Computed values

Compound, Symmetry, Case, Method, Result
Rh3 W1, #194, "Fe at the W position, substituted fraction x = 1/6", r²SCAN, density of states within about 0.4 eV of the Fermi level 0.701 states/eV per atom; spin polarisation near the Fermi level 9.24 %; net spin moment of the cell 5.077 μB; largest spin moment on one atom 3.531 μB
CuInSnTeSe3, P1, -, PET-MAD-S 1.6+D3(BJ) (machine-learned potential), volume 28 Å³ per atom